DFT results

Formula	Symmetry	Case	Functional	Remark	Result
amorphous indium gallium oxide with an atomic In:Ga ratio of 1:5	-	Ga atom (bonded to 4 O; 3.54 Å from the defect) at an O vacancy holding two H (charge +2; as one H on metal and a hydroxyl; the missing O was bonded to 3 Ga; nearest metals Ga at 2.0 Å, Ga at 2.2 Å, Ga at 2.6 Å, Ga at 3.2 Å and Ga at 3.4 Å)	DFT (r2SCAN)	not checked against measurements; a learned potential made the glass; without the cell's charged background, about 0.2 eV higher per unit of positive charge; with the core hole its sign may differ	initial-state gallium 1s core-electron binding energy minus its mean value in the film without defects 0.09 eV; initial-state contribution to the Ga 1s binding energy shift, referenced to the same atom with no defect present 0.15 eV
Si3Ge (space group P-4m2) in which Sb replaces 0.694% of the Si atoms (2.5×10²⁰ cm⁻³)	-	ordered alloy, periodic array of neutral dopants, site beside 2 Si and 2 Ge, at the undoped r2SCAN lattice, site symmetry mm2, no spin-orbit coupling	LAK on r2SCAN geometries	the same calculation in HSE06 missed its lab check; another form is close in energy, and other methods may prefer it	c-axis optical effective mass of the undoped host at the same electron density in the rigid-band approximation 0.359 m_e; m_opt,⊥c (undoped host, RBA, matched electron concentration) 0.515 m_e
(0001) face of bare ruthenium	-	ordered monolayer of the thiol C4H10S (R-SH → RS* + ½ H2, R = butyl), areal density 4.54 nm⁻², 2-molecule supercell	BEEF-vdW on rev-vdW-DF2 geometries	this kind of calculation missed its lab check; such changes were mostly too negative	ΔWF upon coating -2.14 eV
interstitially incorporated Ru in amorphous MgSiO3	-	charge state +4, EF at midgap, averaged over the lowest-energy site of each cell	PBEsol on r2SCAN geometries	not checked against measurements; a learned potential made the glass	dissolution energy relative to bulk Ru 7.11 eV; E_sol (ref. free Ru atom) -0.66 eV
Langmuir–Hinshelwood step acac(a) + CH3CH2OH(a) → Hacac(a) + CH3CH2O(a) over Ni(111)	-	Hacac: acetylacetone (enol), acac: acetylacetonate	rev-vdW-DF2	this method missed its lab check; a lower minimum lies just before the saddle	energy barrier measured from the isolated adsorbed reactants 0.11 eV
the reaction N(CH3)2* + N2H4* → HN(CH3)2* + NH2NH* on Hf/N-terminated HfN(100)	-	-	optB88-vdW//rev-vdW-DF2	not checked against measurements; the program warned about an electronic state	reaction energy at infinite separation of the adsorbed species -0.29 eV
C	Fd-3m	F on C's site, charge -1, 2 unpaired electrons, no free-carrier scattering, 1e20 defects/cm³	HSE06 (partly with r2SCAN force constants) + T-matrix and Boltzmann transport	the same calculation in r2SCAN missed its lab check on dopants that give free carriers; leaves out scattering by the defect's spin or reorientation; from a small supercell, whose images affect the defect strongly	mean rate of pure mass-difference scattering of phonons by defects at 4 THz 0.014 ns⁻¹; mean rate of pure mass-difference scattering of phonons by defects at 6 THz 0.078 ns⁻¹; mean rate of pure mass-difference scattering of phonons by defects at 8 THz 0.28 ns⁻¹; mean rate of pure mass-difference scattering of phonons by defects at 12 THz 2.2 ns⁻¹; mean rate of pure mass-difference scattering of phonons by defects at 16 THz 15 ns⁻¹; mean rate of pure mass-difference scattering of phonons by defects at 24 THz 25 ns⁻¹
reaction cyclo[C(CF3)CHC(CF3)OSiHO]* → SiHOC(CF3)(CHC(CF3)(O))* on Rh(111)	-	-	RPBE//rev-vdW-DF2	not checked against measurements	reaction energy at infinite separation of the adsorbed species 0.48 eV
clean (100) surface of TiN	-	reaction InMe3 → C3H8In* + H* (by C-H scission, on the surface's metal atoms; InMe3 = trimethylindium), in-plane cell area 1.16 nm²	r2SCAN+rVV10	-	partial charge of the reacting C atom at the transition state from Bader analysis -0.70 e; partial charge of the reacting H atom at the transition state from Bader analysis -0.25 e
α-quartz O2Si	P3221	iridium interstitial defect, net magnetization 0 μB (q = -1), 1 μB (q = -2), metastable geometry for q = -2	hybrid DFT (HSE06)	-	generalized coordinate change ΔQ, charge states -1/-2 10.97 amu^½ Å; largest atom displacement on changing charge state, -1/-2 0.84 Å
amorphous InGaZnO4	-	O atom (bonded to 1 In, 1 Ga and 2 Zn; 3.81 Å from the defect) at interstitial H (charge +1; as a hydroxyl; nearest metals Zn at 2.2 Å, In at 2.6 Å, Ga at 2.7 Å, In at 2.8 Å and Ga at 2.9 Å)	LAK on r2SCAN geometries	such values missed their lab check; a learned potential made the glass	¹⁷O QCC (C_Q) 1.85 MHz
an isolated pair of neutral Ge and As atoms	-	lowest electronic state found, relative to the separate atoms	scalar-relativistic CCSD(T)	not checked against measurements	interaction potential at an internuclear distance of 1.3 Å 26.74 eV; interaction potential at an internuclear distance of 1.4 Å 16.07 eV; interaction potential at an internuclear distance of 1.5 Å 8.956 eV; interaction potential at an internuclear distance of 1.6 Å 4.242 eV; interaction potential at an internuclear distance of 1.8 Å -0.736 eV; interaction potential at an internuclear distance of 2 Å -2.455 eV
Ir6 cluster on Mo(110)	-	unreacted adsorbed state	DFT-PBEsol	the same calculation in r2SCAN+rVV10 missed its lab check	energy of the heaped or upright form less the flat-lying form 2.75 eV
amorphous In-Ga-Zn oxide (In:Ga:Zn = 5:1:6)	-	Ga atom (bonded to 4 O at 1.81 to 1.88 Å), defect-free, quenched sample 2	r2SCAN with semicore states	such values missed their lab check; a learned potential made the glass	quadrupole interaction constant C_Q of the ⁷¹Ga nucleus -25.5 MHz
hydroxylated monoclinic ZrO2(-111), with 4.5 bridging OH per nm², carrying the product of O-H* + Ru(EtCp)2 → O-Ru(EtCp)* + EtCpH	-	reaction Ru(EtCp)* + H2 → RuH(EtCp)* + H* (with that H on an atom that held the fragment), in-plane cell area 1.33 nm²	r2SCAN+rVV10	the precursor's own reaction is doubtful	H-O distance of the bond formed in the reaction, in the product geometry 0.97 Å; Ru-H distance of the bond formed in the reaction, in the product geometry 1.64 Å
amorphous In-Ga-Zn oxide (In:Ga:Zn = 2:1:1)	-	O atom (bonded to 2 In and 1 Ga at 1.85 to 2.13 Å), defect-free, quenched sample 2	LAK on r2SCAN geometries	such values missed their lab check; a learned potential made the glass	¹⁷O QCC (C_Q) 3.36 MHz
(111) surface of L1_2 Al3Zr with one Cl adatom per cell	-	simulation cell covering 116 Å² of surface	DFT (r2SCAN)	not checked against measurements; a wider cell would probably scatter more	k∥-conserving fraction of electron reflection 0.79; interband reflection probability of electrons 0.22
interstitial-type H defect near the boundary of non-crystalline HfO2 on non-crystalline InGaZn4O7	-	depth of 2.7 Å in amorphous HfO2 from interface 1, 1 O neighbor(s) in charge state +1, 1 Ga and 1 Zn neighbor(s) in charge state -1	DFT (r2SCAN)	one site in one model; shallow levels aren't counted	thermodynamically stable charge state for all Fermi levels in the gap of amorphous InGaZn4O7 1 e
bare RuAl (110) substrate	-	surface Ru atom (bonded to 6 Al and 4 Ru, and to F of the adsorbate; level with the adsorbate-free surface's top heavy atom) beside adsorbed atomic F, θ = 1.00 nm⁻²	RPBE ΔSCF on r2SCAN+rVV10 geometries	its lab check passed, but had no case like this	Ru 3d5/2 core-level shift with respect to the substrate line -0.15 eV
a-In–Ga–Zn–O with cation ratio In:Ga:Zn = 4:2:3	-	Zn atom (bonded to 4 O at 1.95 to 2.02 Å), non-defective cell, melt-quench realization 5	r2SCAN with semicore states	such values missed their lab check; a learned potential made the glass	C_Q (e²qQ/h) of ⁶⁷Zn 20.2 MHz
gas-phase dissociative ionization e⁻ + Ta(NtBu)H3 → TaH3⁺ + NtBu + 2 e⁻	-	-	PBE0-D3(BJ)//ωB97X-D3(BJ)	not checked against measurements	thermochemical threshold at 0 K 14.27 eV
clean Ge(001)-(2×1) apart from the reaction site	-	reaction BH* → B* + H* (decomposition of an adsorbed fragment; the group's H moves to a surface Ge atom that is bonded to its site) bridging neighbouring atoms of two dimers in one row (Ge and Ge), in-plane supercell area 2.56 nm²	HSE06-D3(BJ)//r2SCAN+rVV10	not checked against measurements; other bonds change too; the surface rearranged as it relaxed	reaction energy 0.93 eV
wurtzite GaN alloyed with Gd at 8.33% of the cation sites	-	(0001) layer biaxially strained by +2%, one quasi-random Ga44Gd4N48 structure, one polar domain	DFT (LDA)	not checked against measurements	elastic constant C11 294 GPa; elastic constant C12 112 GPa; elastic constant C13 101 GPa; elastic constant C33 307 GPa; elastic constant C44 89 GPa
B2 AgMg	-	-	PBEsol + Boltzmann transport with electron-phonon scattering	the same calculation in r2SCAN missed its lab check	phonon contribution to the electrical resistivity at 295 K 3.68 μΩ·cm; electron mean free path at 295 K, ρλ/ρph 24.7 nm